- amorphous InGaZnO4, Ga atom (bonded to 4 O; to 5 O without the defect; 1.09 Å from the defect) at an O vacancy (charge 0; the missing O was bonded to 2 Ga and 1 Zn; nearest metals Ga at 1.1 Å, Zn at 2.1 Å, Ga at 2.8 Å, Ga at 3.0 Å and Ga at 3.2 Å): r2SCAN (remark: not checked against measurements; a learned potential made the glass; with the core hole its sign may differ) Ga 1s binding energy shift without final-state effects, relative to the Ga average in the defect-free film 0.56 eV, defect-induced initial-state shift in the Ga 1s binding energy of the same atom 0.24 eV